## amorphous oxide of In and Zn in the atomic ratio 1:5, Zn atom (with a share of the trapped electrons; neighbours O at 1.95 and 2.00 Å; nearest metal Zn at 2.37 Å; 4.43 Å from the defect) at interstitial H (charge -1; as a hydroxyl; nearest metals Zn at 2.4 Å, Zn at 2.5 Å, Zn at 2.7 Å, Zn at 2.8 Å and Zn at 2.8 Å)
r2SCAN ΔSCF results
remark: not checked against measurements; a learned potential made the glass; it may ionize in a larger cell; metals trap two of the electrons, and in HSE06 such forms are almost never as stable as charge +1; without the cell's charged background, about 0.2 eV higher per unit of positive charge
Zn 2p chemical shift in binding energy, referenced to the average of all Zn sites in the defect-free film: 0.23 eV

## amorphous Ga-Zn oxide (Ga:Zn = 1:5), Zn atom (with a share of the trapped electrons; neighbours O at 1.94, 2.07 and 2.16 Å; nearest metal Zn at 2.45 Å; 4.13 Å from the defect) at interstitial H (charge -1; as a hydroxyl; nearest metals Zn at 2.5 Å, Zn at 2.6 Å, Zn at 2.7 Å, Zn at 2.8 Å and Zn at 2.9 Å)
r2SCAN ΔSCF results
remark: not checked against measurements; a learned potential made the glass; metals trap two of the electrons, and in HSE06 such forms are almost never as stable as charge +1; includes a lasting rearrangement of the glass; without the cell's charged background, about 0.2 eV higher per unit of positive charge
Zn 2p chemical shift in binding energy, referenced to the average of all Zn sites in the defect-free film: 0.12 eV